Simulation summary

compound; space group; functional; result
cubic KUS3 (potassium uranium sulfide); No. 221; r2SCAN+rVV10; "field gradient Vzz (K) 0.00 ×10²¹ V/m²; field gradient Vzz (U) 0.00 ×10²¹ V/m²; field gradient Vzz (S) -0.143 ×10²¹ V/m²; field gradient's asymmetry (S) 0.00; quadrupole coupling size (S) 0.240 MHz; highest NQR line (S) 0.120 MHz"
triclinic C16H12N2O4S; No. 2; r2SCAN+rVV10; "field gradient Vzz (S) 16.1 ×10²¹ V/m²; field gradient's asymmetry (S) 0.44; quadrupole coupling size (S) 27.1 MHz; highest NQR line (S) 14.0 MHz"
Ba2Pt3RhO12; R-3m; r2SCAN; "field gradient Vzz (Ba) -0.25 ×10²¹ V/m²; field gradient's asymmetry (Ba) 0.00; quadrupole coupling size (Ba) 1.40 MHz; highest NQR line (Ba) 0.701 MHz; field gradient Vzz (Rh) -11.3 ×10²¹ V/m²; field gradient's asymmetry (Rh) 0.00"
triclinic RbAg2TaBr8 (rubidium silver tantalum bromide); No. 2; r2SCAN+rVV10; "field gradient Vzz (Rb) -3.44 ×10²¹ V/m²; field gradient's asymmetry (Rb) 0.39; quadrupole coupling size (Rb) 11.1 MHz; highest NQR line (Rb) 5.68 MHz; field gradient Vzz (Ag) -7.23 ×10²¹ V/m²; field gradient's asymmetry (Ag) 0.97"
orthorhombic KZnScTe3 (potassium zinc scandium telluride); No. 63; r2SCAN+rVV10; "field gradient Vzz (K) 0.01 ×10²¹ V/m²; field gradient's asymmetry (K) 0.01; quadrupole coupling size (K) 0.014 MHz; highest NQR line (K) 0.007 MHz; field gradient Vzz (Zn) -1.91 ×10²¹ V/m²; field gradient's asymmetry (Zn) 0.94"
monoclinic FrPd2Cl8 (francium palladium chloride); No. 10; r2SCAN+rVV10; "field gradient Vzz (Fr) -3.91 ×10²¹ V/m²; field gradient's asymmetry (Fr) 0.93"
tetragonal Y-Pt-In-Al compound Y2Pt4InAl3; No. 115; r2SCAN; "field gradient Vzz (Y) 6.05 ×10²¹ V/m²; field gradient's asymmetry (Y) 0.08; field gradient Vzz (In) -4.42 ×10²¹ V/m²; field gradient's asymmetry (In) 0.00; quadrupole coupling size (In) 82.6 MHz; highest NQR line (In) 13.8 MHz"
tetragonal BaPdAuGaSn; No. 129; r2SCAN; "field gradient Vzz (Ba) 0.62 ×10²¹ V/m²; field gradient's asymmetry (Ba) 0.00; quadrupole coupling size (Ba) 3.51 MHz; highest NQR line (Ba) 1.76 MHz; field gradient Vzz (Pd) 10.5 ×10²¹ V/m²; field gradient's asymmetry (Pd) 0.00"
anti-Ruddlesden-Popper Ca4Sb2O; -; r2SCAN+rVV10; "field gradient Vzz (Sb) -2.89 ×10²¹ V/m²; field gradient's asymmetry (Sb) 0.00; quadrupole coupling size (Sb) 37.9 MHz; highest NQR line (Sb) 11.4 MHz; field gradient Vzz (O) 3.24 ×10²¹ V/m²; field gradient's asymmetry (O) 0.00"
monoclinic Pd-Zn-Al compound Pd6ZnAl3; No. 11; r2SCAN; "field gradient Vzz (Zn) -1.47 ×10²¹ V/m²; field gradient's asymmetry (Zn) 0.60; quadrupole coupling size (Zn) 4.34 MHz; highest NQR line (Zn) 1.23 MHz"
orthorhombic Am-Pd-Cu compound Am4Pd3Cu; No. 25; r2SCAN; "field gradient Vzz (Cu) 3.67 ×10²¹ V/m²; field gradient's asymmetry (Cu) 0.51; quadrupole coupling size (Cu) 19.5 MHz; highest NQR line (Cu) 10.2 MHz"
tetragonal Pt-Rh-Sn compound Pt2RhSn; No. 123; r2SCAN; "field gradient Vzz (Rh) -4.72 ×10²¹ V/m²; field gradient's asymmetry (Rh) 0.00; field gradient Vzz (Sn) 3.85 ×10²¹ V/m²; field gradient's asymmetry (Sn) 0.00"